compound & symmetry & system & theory & result \\
\hline
B2Ta7 & Pmmn & - & DFT (r2SCAN) & density 15.80 g/cm³; energy above competing phases 26 meV/atom; cohesive energy 7.95 eV/atom \\
GeTe6Y2Zr & C2/m & - & r2SCAN+rVV10 & volume 32.6 Å³/atom \\
Mg11O16Ti4 & C2 & - & r2SCAN+U & density 3.89 g/cm³; energy above competing phases 57 meV/atom \\
BeSe2Zn & I-42d & - & DFT (r2SCAN) & formation energy -0.88 eV/atom \\
Ag2BiIO6 & R-3 & - & AFQMC on cohesion (with the RPA's size correction) & cohesive energy by AFQMC 3.14 eV per atom; share of the cohesive energy that comes from correlation 75 % \\
Cr2SnSe5 & C2/m & - & r2SCAN+rVV10 & volume 22.6 Å³/atom \\
FeOsO4 & P2/c & - & DFT (r2SCAN) & bulk modulus 209 GPa \\
VO2F (vanadium dioxyfluoride) & P1 & - & DFT (r2SCAN) & volume 12.1 Å³/atom \\
LiAlCl4 (lithium tetrachloroaluminate) & I-4 & - & DFT (r2SCAN) & shear modulus 4 GPa; Young's modulus 10 GPa \\
HgNiSe2 & P-1 & ISPIN = 1 & r2SCAN+rVV10 & density 8.61 g/cm³; cohesive energy 3.01 eV/atom; states at Fermi level 0.315 per eV per atom \\
FeCo5In2N2 & I4/mmm & - & DFT (r2SCAN) & largest atomic moment 2.23 μB; magnetisation 0.78 T; size of the spin polarisation at Fermi level 26 %; lead of parallel spins over the best other order 53 meV per magnetic atom \\
GeO5SiZn & C2/c & - & DFT (r2SCAN) & calculated least direct gap 3.85 eV \\
Mo3N6W & C2/m & - & DFT (r2SCAN) & density 8.58 g/cm³; energy above competing phases -27 meV/atom; cohesive energy 5.92 eV/atom; states at Fermi level 0.04 per eV per atom \\
Cr3Ge & P4/mmm & - & DFT (r2SCAN) & volume 14.1 Å³/atom \\
Ho2In3 & P4/m & - & DFT (r2SCAN) & volume 25.4 Å³/atom \\
CuMgO2 & C2/m & - & r2SCAN+U & volume 9.7 Å³/atom \\